Within r2SCAN, B₃NPbScYZr in P6̄m2 is found to have an energy of formation of -1.04 eV/atom.
Al₆N₂₄Y₂₅Zr₃ in P3̄m1 was studied in r2SCAN, where its energy of formation equals -1.67 eV/atom.